Ge3N4 (space group Cm) by DFT (r2SCAN) → volume 14.7 Å³/atom
OsRuFe2Na4O12 (space group #2) by r2SCAN+U → volume 10.8 Å³/atom
ordered Mg0.25Zn0.75S (space group #148) by DFT (r2SCAN) → volume 18.8 Å³/atom
ordered Ta0.5Nb0.5O2 (space group #109) by DFT (r2SCAN) → volume 11.8 Å³/atom